Computed values

Formula & Symmetry & System & Theory & Remark & Result \\
\hline
SnSc$_{6}$Se$_{5}$ & C2/m & Al-for-Sc substitution (site 1 of 2), on 1 of 24 sublattice sites & r2SCAN+rVV10 & - & DOS within ~0.4 eV of E$_{F}$ 0.499 states/eV per atom \\
BSe & Fmm2 & free-standing 2D crystal, thickness of 2 layers & r2SCAN+D3(BJ) & doubtful: the cell may not be fully relaxed & E$_{vac}$ − E$_{VBM}$ 5.6 eV \\
Hf2Pd3Ag & P4mm & neutral Hf-on-Pd antisite (next to 1 Ag, 5 Hf and 4 Pd), 24-atom cell & HSE06 hybrid DFT & - & DOS within ~0.4 eV of E$_{F}$ 0.380 states/eV per atom \\
GaIn$_{2}$ScN$_{4}$(010) slab & C2/m & 4.8 Å thin film & GGA-PBEsol & doubtful & electron work function 4.4 eV \\